Computed values

formula & symmetry & system & method & remark & result \\
\hline
SrBi1.5Sb0.5O6 & P-31m & random alloy & HSE06 hybrid DFT & - & calculated Eg (with SOC) 2.99 eV \\
orthorhombic CuSScSe₂Sr & Cmcm, no. 63 & V_S & DD-RSH-CAM & further charges may be stable & (2+/0) level relative to the valence band maximum 0.94 eV; (2+/0) level's depth below the conduction band minimum 1.08 eV \\
wurtzite OZn & P6₃mc, no. 186 & (Mg_Zn–Znᵢ) defect complex & HSE06 hybrid DFT & Mg_Zn–Zn_i(+2) has rearranged away from the named sites; shallow levels aren't counted & lowest-energy charge state throughout the bandgap 2 e \\
cubic Ge₃O₈Zn₂ & P4₃32, no. 212 & (110) surface plane, outermost layer half a layer of Ge₂O₄, subsurface 2 O & r2SCAN meta-GGA & - & energy of occupied surface states above the valence band maximum 1.05 eV; mean of the two principal surface stresses (tension positive) -0.6 N/m \\
monoclinic In₂S₃SeZn & P2/m, no. 10 & (001) surface plane, outermost layer Se, subsurface S, from the bulk band edges & HSE06 hybrid DFT & - & electron affinity 4.76 eV \\
BaAgScTe3 & P21/m & (100) surface, ending in Ag over Te & r2SCAN+rVV10 & - & outward shift δz of outer Ag atoms with respect to mid-slab -0.49 angstrom \\
Sc₂Te₁.₅Se₁.₅ & Fddd, no. 70 & disordered solid solution & r2SCAN+rVV10 & - & energy of mixing 22.4 meV per atom; interaction parameter Ω 0.149 eV per shared site; theoretical density 4.97 g/cm^3; volume in excess of the Vegard's law prediction 0.3 % \\
InGaSe (62.5% In) & R3m, no. 160 & disordered solid solution & r2SCAN+rVV10 & - & volume per atom 27.6 Å^3/atom \\
cubic In₂S₄Zn & Fd3̄m, no. 227 & S_Zn, at the defect's most favorable μ limit & r2SCAN with HSE06 band edges & further charges may be stable & defect formation energy with EF halfway between the VBM and CBM 1.65 eV \\
Tl2TeF & C2/m & - & r2SCAN+rVV10 & - & Tl–F nearest-neighbor distance 2.45 angstrom; shortest Te–Te bond length 2.80 angstrom \\
orthorhombic La₃Ni₂O₇ & Cmcm, no. 63 & V_Ni⁰, Ni-rich conditions & r2SCAN+U & - & formation energy of the unrelaxed defect 4.37 eV; total magnetic moment change ΔM -4 μB \\
orthorhombic GeP₂ & Pbam, no. 55 & hole self-trapping & r2SCAN+rVV10 & no self-trapped carrier was found & polaron self-trapping energy 0.00 eV \\
rhombohedral SSe₃Sr₄ & R3̄m, no. 166 & Srᵢ & r2SCAN+rVV10 with HSE06 band edges & further charges may be stable & (2+/1+) level relative to the valence band maximum 2.90 eV; (2+/1+) level's depth below the conduction band minimum 0.19 eV \\
triclinic Ag₂CdGa₂S₈Zn₃ & P1, no. 1 & V_Cd & DD-RSH-CAM & further charges may be stable & (2+/0) level relative to the valence band maximum 0.82 eV; (2+/0) level's depth below the conduction band minimum 2.47 eV; (0/2−) level relative to the valence band maximum 1.23 eV; (0/2−) level's depth below the conduction band minimum 2.05 eV \\
orthorhombic C₆H₂Cl₄InN₂S₄ & Cmcm, no. 63 & (110) surface plane, outermost layer Cl (out of N₂H₂Cl), subsurface 2 Cl (out of S₂Cl₂), In, 2 S (out of S₂Cl₂), N₂H₂ (out of N₂H₂Cl) and C₄Cl & r2SCAN+rVV10 & - & mean of the two principal surface stresses (tension positive) 0.0 N/m \\
tetragonal Al₄CN₂O & I4̄2m, no. 121 & (110) surface plane, outermost layer Al₂N₂, subsurface Al₂CO, from the bulk band edges & HSE06 hybrid DFT & - & IP 5.78 eV \\